Calculated properties

orthorhombic Sr3Pt2Al2 (space group #57) by r2SCAN → plasma frequency 2.00 eV, rms Fermi velocity 2.79 ×10⁵ m/s, resistivity times mean free path 37.3 ×10⁻¹⁶ Ω m², lowest plasma frequency 1.28 eV, highest plasma frequency 2.58 eV, resistivity times mean free path along best axis 24.6 ×10⁻¹⁶ Ω m²
tetragonal CaPtCuGe2 (space group #119) by r2SCAN → plasma frequency 5.53 eV, rms Fermi velocity 6.98 ×10⁵ m/s, resistivity times mean free path 11.9 ×10⁻¹⁶ Ω m², lowest plasma frequency 5.32 eV, highest plasma frequency 5.92 eV, resistivity times mean free path along best axis 11.7 ×10⁻¹⁶ Ω m²